First-principles data

[r2SCAN+rVV10//rev-vdW-DF2] the reaction Rh(CH2CHCH2)(CO)2* → Rh(CO)2* + CH2CHCH2* on Al/Rh-terminated RhAl(110) precovered with 4.0 C2H5 per nm², 1.01 nm² cell (remark: the same calculation in rev-vdW-DF2 missed its lab check on clean surfaces' barriers; the layer rearranges into a higher form than its reference, and a lower one may exist; DFT didn't follow the whole path): forward barrier Ea,fwd, referenced to the adsorbed reactant = 1.37 eV
[rev-vdW-DF2//r2SCAN+rVV10] SiH₂I₂ adsorbed on H-terminated 4H-SiC(0001), with one H on each top Si atom, molecularly adsorbed at 1.02 per nm² (remark: not checked against measurements): Ead (negative values indicate attraction to the surface) = -0.32 eV